TiMo3S7Se (Pm); GFN1-xTB (tight binding) (remark: doubtful: it relaxed to a cell whose proportions differ from the given one's by over 8%); density of states within about 0.4 eV of the Fermi level: 0.468 states/eV per atom
Hf4NbC2N3 (I4mm); r²SCAN+SOC; density of states within about 0.4 eV of the Fermi level: 0.285 states/eV per atom
SrLa2O4 (Fd-3m), Ba substituting for La, 1 in 8; hybrid DFT (HSE06); substitution energy: 5.16 eV
BaBi2O6 (P-31m), (10-11)-oriented surface, slab thickness = 14.8 Å; mBEEF; ionization potential: 7.15 eV